- Ba3Sr3Pb2SiGe3 [C2]: SevenNet-0 (machine-learned potential) bulk modulus 29 GPa
- B7NP6 [I-4m2, tetragonal]: DFT-HSE06 calculated band gap 1.32 eV
- indium tungsten oxide In2WO6 [I-42m, tetragonal]: DFT-r2SCAN formation energy -1.97 eV/atom
- iron cobalt nickel germanide Fe2CoNiGe8 [Immm, orthorhombic], -1.6% (010) biaxial strain: DFT-PBEsol volume 16.0 Å³/atom
- scheelite-type CaMoO4: DFT-HSE06 electron effective mass 2.36 m_e
- ruthenium carbide RuC [Immm, orthorhombic]: optB88-vdW volume 10.9 Å³/atom
- CsFe2P2 [I4/mmm], on the lattice of CsFe2As2: PET-OMat-S (machine-learned potential) bulk modulus 29 GPa
- magnesium gold phosphide MgAuP [P63/mmc, hexagonal]: DFT-HSE06 density of states within about 0.2 eV of the Fermi level 0.085 states/eV per atom